formula	space group	case	method	scalar surface stress ½ Tr f (positive if tensile) [N/m]
A7 phosphorus(011̄5) surface	No. 166	terminated by P over P	r²SCAN+rVV10	-0.4
MnZr₆Se₂(101̄0) surface	No. 189	terminated by Zr over Se, Zr and Zr₂Mn	r2SCAN meta-GGA	0.7
K₄P₂S₆·4H₂O(011) surface	No. 14	terminated by H over O	r2SCAN meta-GGA	0.2
NbRh	Pmma	(100) surface, ending in NbRh over NbRh	r2SCAN meta-GGA	3.4